Calculated properties

LDA on r2SCAN+rVV10 geometries run on Sc in place of Ti at the 180° domain wall on (100) in tetragonal BaTiO3, with a and b clamped to SrTiO3, charge -1, defect at (0.5, 0.5, 0.5) of the non-polar parent's cell, one defect per 65 Å² of wall, wall moving held flat (remark: not checked against measurements; uncorrected for its images' field, which can attract the wall; may not be converged with the cell's length) finished: activation energy for the domain wall to step through the defect (easier direction) = 0.186 eV, migration barrier for the domain-wall step through the defect, harder direction = 0.186 eV, overall barrier to wall passage through the defect, lower-barrier direction = 0.409 eV, overall energy barrier for the domain wall to pass the defect, harder direction = 0.410 eV
r2SCAN+rVV10 run on hydroxylated α-Al2O3(1-102), with 4.1 terminal OH and 4.1 bridging OH per nm², surface Al atom (bonded to 6 O; 1.6 Å below the adsorbate-free surface's top heavy atom) beside reacted HF (split into F (on Al) and H (on O)), coverage 0.82 per nm² (remark: other products may be lower) finished: min. Al-O bond distance = 1.78 Å, length of the longest aluminum–oxygen bond = 2.03 Å
PBEsol on HSE06 geometries run on zincblende Si0.5Ge0.5, Ir-for-Si substitution (IrSi), an ordered alloy, charge 0, spin 1/2, about C3v symmetry, nucleus: Ge with 4 Si at 2.40 to 2.41 Å, 6.13 Å from the atom with the most spin, mean of 3 alike finished: spin-up minus spin-down electron count in the atom's Voronoi cell = 0.013 electrons
PBEsol run on single tungsten adatom on Al(111) whose surface layer is a quarter Sn (remark: the same calculation in r2SCAN+rVV10 missed its lab check on metal adatoms; the adatom is metastable, as it's lower once it enters or rearranges the surface; the adatom is partly embedded, or the surface buckles under it; the added element's arrangement is assumed) finished: Eb of the adatom relative to the free atom (negative = bound) = -6.441 eV
r2SCAN + T-matrix run on c-BP, Y-for-B substitution (YB), charge +2, Y relaxed off the site (remark: not checked against measurements; rough, as its electronic state depends on the k-points; rough, as an atom is too loosely held to be harmonic; sensitive to a small gap between the defect's levels; its structure depends on the supercell's size) finished: lowest resonance frequency in phonon scattering from the phase shifts, including broad resonances = 0.90 THz
LDA on r2SCAN+rVV10 geometries run on polar o-phase (Pca21) ZrO2(001) with CoAl(110) top and bottom contacts shorted together, 8 cation planes thick, CsCl-type CoAl strained to fit the film, abrupt single-domain model, polarization counted from cubic fluorite (remark: the same calculation in r2SCAN+rVV10 missed its lab check; the electrode is strained by up to 6.5%; sensitive to spin; includes any change in the interface's bonding) finished: ΔφBn on switching P from pointing toward the electrode to pointing away from it = -1.05 eV
LC-ωPBE-D3(BJ)/SMD//B3LYP-D4 run on breaking of the Ti-O bond in a cluster model of TiO2, Ti(OH)3-OTi(OH)3, on reaction with F⁻ in the aqueous phase, 2 further explicit waters, etchant at 1 mol/L, a path on which the metal first binds the new group (remark: this method missed its lab check; the change with temperature is unreliable; the metal has fewer neighbors than in many solids, so may react far more easily than its film; the metal may hold too few waters; ωB97M-V's barriers on metals are below measured ones; forms with a further bridge, which can be much lower, were left out) finished: base-10 logarithm of the per-bond Eyring rate in s⁻¹ at 80 °C and an etchant concentration of 1 mol L⁻¹ = 6.7
DD-PBE0 on r2SCAN geometries run on an extra Ag atom in amorphous Al2O3, charge +1, Fermi level at mid-gap, mean over cells' lowest sites (remark: not checked against measurements; a learned potential made the glass; the glass settled further in some cells) finished: insertion energy relative to an isolated Ag atom = -1.22 eV
r²SCAN run on a-InZnO (In:Zn = 1:3), O atom (bonded to 4 Zn; 3.17 Å from the defect) at an O vacancy holding one H (charge +1; as H on metal; the missing O was bonded to 1 In and 3 Zn; nearest metals Zn at 1.8 Å, In at 2.1 Å, Zn at 2.5 Å, Zn at 2.6 Å and Zn at 2.9 Å) (remark: not checked against measurements; a learned potential made the glass; without the cell's charged background, about 0.2 eV higher per unit of positive charge; with the core hole its sign may differ) finished: initial-state O 1s binding energy relative to the average for oxygen in the defect-free film = 0.58 eV, initial-state O 1s core-level binding energy shift relative to the same atom in the defect-free structure = -0.02 eV
optB88-vdW on rev-vdW-DF2 geometries run on bare wurtzite ZnO(10-10), ordered monolayer of the phosphonic acid C2H7O3P (R-PO(OH)2 → RPO3H* + H*, R = ethyl, H* on a surface anion), 3.98 molecules per nm², 2 per cell (remark: this kind of calculation missed its lab check; such changes were mostly too negative; a proton has passed between the heads, so the equation gives their average form) finished: WF shift vs. uncoated substrate (flat-band vacuum-level step) = -0.25 eV
r2SCAN on HSE06 geometries run on zincblende GaP in F-43m, pair made of a Ga vacancy and a Te-for-P substitution (VGa–TeP), charge -1, spin 1/2, about Cs symmetry, nucleus: P with 3 Ga at 2.35 Å, with the most spin finished: spin-up minus spin-down electron count in the atom's Voronoi cell = 0.583 electrons
LAK on r2SCAN geometries run on amorphous form of In2O3, O atom (bonded to 3 In; 2.72 Å from the defect) at interstitial H (charge +1; as a hydroxyl; nearest metals In at 2.6 Å, In at 2.7 Å, In at 2.8 Å, In at 2.9 Å and In at 2.9 Å) (remark: such values missed their lab check; a learned potential made the glass) finished: oxygen-17 quadrupolar coupling C_Q = 4.70 MHz
r2SCAN+rVV10 run on bare W(110) surface, surface W atom (bonded to 10 W, and to O of the adsorbate; level with the adsorbate-free surface's top heavy atom; one of 2 alike) beside the adsorbed product of the step H2O → OH* + H* (H2O dissociates at a bond to H), coverage 0.88 per nm² (remark: the product may have lower forms) finished: shortest W–W bond length = 2.66 Å, longest W-W bond distance = 3.17 Å, W–O bond length to the adsorbate = 2.12 Å
r²SCAN run on ordered Ga0.25Al0.75P in P-43m, Fe-for-Al substitution (FeAl), an ordered alloy finished: no. of unpaired e⁻ (charge 0) = 5, no. of unpaired e⁻ (charge -1) = 4, on-site magnetic moment of Fe in the 0 charge state, integrated over the PAW sphere = 3.61 Bohr magnetons, on-site magnetic moment of Fe in the -1 charge state, integrated over the PAW sphere = 3.24 Bohr magnetons
HSE06 ΔSCF on r2SCAN geometries run on a-InGaZnO4 (cooling rate 3 K/ps), metal with a share of the trapped electrons at an O vacancy (charge 0) (remark: not checked against measurements; a learned potential made the glass; some sites may ionize in a larger cell; some sites include a lasting rearrangement of the glass) finished: avg. ΔBE(In 3d) (9 sites bonded to 5 O, vs. mean In BE of the defect-free film) = -0.43 eV
r²SCAN run on BN in F-43m, K on B's site (remark: this charge state isn't settled) finished: distance between K and its nearest neighbor N in the 0 charge state = 1.81 Å, magnitude of the K displacement from its lattice site for defect charge 0 = 0.51 Å
PBEsol run on GaN:Li,Ta (16.7 and 16.7 cat%, respectively), layered hexagonal structure with the layers fixed flat, stress-free, one quasi-random Ga32Li8Ta8N48 cell (remark: not checked against measurements) finished: energy relative to the wurtzite phase = 150.8 meV per formula unit
r2SCAN+rVV10 run on HfF4 (100) surface, ligand transfer F* + Zn(C2H5)2 → C2H5* + ZnF(C2H5), which hands C2H5 to a top Hf atom (originally bonded to 6 F), 1.52 nm² cell finished: Bader charge of the reacting Hf atom at the transition state = 2.81 e, Bader charge of the reacting F atom at the transition state = -0.74 e, Bader charge of the reacting Zn atom at the transition state = 1.05 e, Bader charge of the reacting C atom at the transition state = -0.53 e
HSE06 run on beta-Ga2O3 in C2/m, Sb-for-Ga substitution (SbGa), charge +1, spin 1/2, on the Ga site with 6 O at a mean 2.00 Å, about Cs symmetry, nucleus: O with 2 Ga at 1.85 Å and 1 Sb at 2.07 Å, 2.07 Å from the atom with the most spin (remark: this charge is never the stable one) finished: ¹⁷O A-tensor eigenvalue of smallest magnitude = -145 MHz, ¹⁷O HFC principal value Aii (second largest in magnitude) = -145 MHz, ¹⁷O HFC principal value Aii (greatest in magnitude) = -187 MHz, core contribution to the ¹⁷O Fermi contact term = 8.69 MHz
PW6B95-D3(BJ)//ωB97X-D3(BJ) run on reactant adduct in the vapor-phase protolysis step InF2I + HI → InFI2 + HF, singlet (remark: not checked against measurements) finished: enthalpy at 298 K with respect to the infinitely separated reactants = -37.9 kJ/mol
PBEsol on r2SCAN+rVV10 geometries run on a free-standing (100) film of 6 cation layers cut from polar orthorhombic (Pca21) Hf0.5Zr0.5O2, polar axis c, Hf and Zr in alternate planes, with 1 × (O replaced by 2 Cl) on each face per 26 Å² cell (remark: not checked against measurements) finished: E_vac at the face with positive polarisation charge referenced to E_vac at the face with negative polarisation charge = -0.49 eV
HSE06-D3(BJ)//r2SCAN+rVV10 run on LiF (100) surface, reaction Li(THF)* + F* → Li vacancy + LiF(THF)(g) at a top Li atom (originally bonded to 5 F), 1.18 nm² cell (remark: not checked against measurements) finished: etch product desorption energy = 3.98 eV
RPBE//rev-vdW-DF2 run on CH3CH2I(ads) → CH2CH2I(ads) + H(ads) on Rh(111) with 1.3 nm⁻² of preadsorbed hexafluoroacetylacetonate, 1.57 nm² cell, hfac: hexafluoroacetylacetonate (remark: further bonds break past the saddle) finished: barrier height from the adsorbed reactant to the transition state = 1.02 eV
r²SCAN run on an interstitial O2 molecule in amorphous In-Zn oxide (In:Zn = 1:1), charge 0, as a triplet O2 molecule, with O bonded to no metal, and O bonded to In at 2.41 Å, In at 2.62 Å (remark: a learned potential made the glass) finished: length of the O-O bond = 1.237 Å, highest local vibrational mode frequency of the defect (harmonic, frozen host) = 1345 cm-1, average net Bader charge on that O = -0.15 e
LDA run on zinc blende Al0.67Sc0.33N with P on 2.08% of the anion sites, stress-free, one quasi-random Al32Sc16PN47 cell (remark: not checked against measurements) finished: energy relative to the wurtzite phase = 105.1 meV per formula unit
r²SCAN run on a-GaZnO (Ga:Zn = 2:1), Ga atom (bonded to 4 O; 3.31 Å from the defect) at an O vacancy (charge 0; the missing O was bonded to 2 Ga and 1 Zn; nearest metals Ga at 1.5 Å, Ga at 1.6 Å, Zn at 3.3 Å, Ga at 3.3 Å and Ga at 3.5 Å) (remark: such values missed their lab check; a learned potential made the glass) finished: C_Q(⁷¹Ga) = -13.1 MHz, electric field gradient asymmetry parameter = 0.56
r²SCAN run on zincblende GaSb in F-43m, Sb antisite on the Ga site (SbGa), net spin 1 μB at charge +1 and 0 μB at charge 0 (remark: one charge would lose its carrier to a band) finished: generalized coordinate change ΔQ, charge states +1/0 = 1.70 amu^½ Å, max. atomic displacement, +1/0 = 0.06 Å
rev-vdW-DF2 run on Ni(iPr-dad) adsorbed on Al-terminated Ni2Al3(10-11), iPr-dad: 1,4-diisopropyl-1,4-diazabutadiene (remark: this method missed its lab check) finished: formation energy relative to Ni(s), CH4(g), NH3(g) and H2(g) = 4.58 eV
HSE06 run on monoclinic ZrO2 in P21/c, Sc on Zr's site next to Sc on Zr's site, charge -1, spin 1/2, about C1 symmetry, nucleus: O with 3 Zr at 2.05 to 2.20 Å, 2.72 Å from the atom with the most spin (remark: this charge is never the stable one) finished: integrated p spin density inside the atomic PAW sphere = 0.042 electrons
transition-state theory on rev-vdW-DF2//r2SCAN+rVV10 run on otherwise H-covered Si(001)-2×1 with rebonded SB steps, reaction GeH3Cl(g) → GeH3* + Cl* (dissociative adsorption) at two neighbouring rebonded atoms at a step's foot (bare Si and bare Si), 4.73 nm² cell (remark: r2SCAN+rVV10 missed its lab check on barriers; a lower path may exist) finished: log10(rate/s⁻¹) per free site from the gas at 1 Torr, 800 °C = 4.2, log10(rate/s⁻¹) per free site from the gas at 1 Torr, 1000 °C = 4.0, log10 k (s⁻¹) for barrier crossing from the adsorbed state, 400 °C = 11.5, log10 k (s⁻¹) for barrier crossing from the adsorbed state, 600 °C = 11.7, log10 k (s⁻¹) for barrier crossing from the adsorbed state, 800 °C = 11.9, log10 k (s⁻¹) for barrier crossing from the adsorbed state, 1000 °C = 11.9
HSE06 on r2SCAN geometries run on a-GaZnO (Ga:Zn = 1:1), Ga atom (bonded to 5 O; 3.04 Å from the defect) at an O vacancy holding two H (charge +2; as one H on metal and a hydroxyl; the missing O was bonded to 1 Ga and 2 Zn; nearest metals Ga at 1.7 Å, Zn at 2.1 Å, Zn at 2.1 Å, Zn at 2.9 Å and Zn at 3.8 Å) (remark: such values missed their lab check; a learned potential made the glass) finished: C_Q(⁷¹Ga) = 7.6 MHz
rev-vdW-DF2 run on surface reaction NH3* → NH2* + H* over Ir(211) in the presence of 1.6 adsorbed acac groups per nm², 1.82 nm² cell, acac: acetylacetonate (remark: this method missed its lab check on clean surfaces' barriers; the layer rearranges into a lower form than its reference; the layer has a lower arrangement that the search missed; counts from the reactant's rearranged layer; the search may have missed a lower arrangement of the layer) finished: barrier height from the adsorbed reactant to the transition state = 1.14 eV